Simulation summary

1. Hg$_{23}$Mg$_7$LiBS$_{32}$ (Cm), elements: Hg and Li: r2SCAN lowest Hg–Li antisite pair formation energy -0.01 eV